{"formula": "ScPaMoO6", "sg": "#163", "xc": "DFT (r2SCAN)", "formation energy [eV per atom]": -3.09}